DFT results

At the r²SCAN level, Si on Hf's site next to a vacancy of Hf in HfO2 [Pca21] (charge -4, C1 symmetry) shows a defect bond length d_Si-O (shortest) of 1.581 Å and a total spin magnetic moment of 0 μB.